Computed values

Task: estimate the r2SCAN result for an O vacancy near the interface of amorphous SiO2 on amorphous InGaZnO4 (model 2) (2.3 Å into the amorphous InGaZnO4 from interface 1, at a site bonded to 1 Ga + 1 In + 1 Zn) (remark: one site in one model; one charge is only metastable; the glass itself may hold the carrier; the defect moves or rebonds away from this site; includes a wider rearrangement of the stack; not converged with the cell's size; an unsure charge correction; a lower structure may be missing; the same calculation in HSE06 missed its lab check).
Answer: (+2/0) charge transition level above the VBM of amorphous InGaZnO4 2.34 eV